{"compound": "Ni3Al8", "space_group": "C2/m", "system": "Au substituting for Ni (next to 12 Al), 1 in 9", "method": "DFT (LDA)", "remark": "doubtful: it includes the strain energy of another functional's geometry", "substitution energy [eV]": 0.6}
{"compound": "Sr2Pd4In3Ga", "space_group": "P-4m2", "system": "Ca substituting for Sr, 1 in 8", "method": "DFT (PBEsol)", "substitution energy [eV]": 0.2}
{"compound": "Chevrel-phase SrMo6Se8", "system": "P_Se center (3-fold site), 1 in 16", "method": "PET-OMat-S (machine-learned potential)", "substitution energy [eV]": 1.1}
{"compound": "B1 InN", "system": "Bi_In center, 1 in 16", "method": "DFT (r2SCAN)", "substitution energy [eV]": 2.0}
{"compound": "AuCuSn2", "space_group": "No. 156", "system": "In_Sn center (site 4 of 8), 1 in 24", "method": "DFT (r2SCAN)", "substitution energy [eV]": -0.3}
{"compound": "A15 Mo3Ir", "system": "Re_Ir center, 1 in 8", "method": "DFT (r2SCAN)", "substitution energy [eV]": 0.3}
{"compound": "KTaO3", "space_group": "Pm-3m", "system": "Cd substituting for K, 1 in 8", "method": "SevenNet-0 (machine-learned potential)", "substitution energy [eV]": 2.9}
{"compound": "Ti5Ru4Ga", "space_group": "No. 123", "system": "Al_Ga center, 1 in 4", "method": "DFT (r2SCAN)", "substitution energy [eV]": 0.1}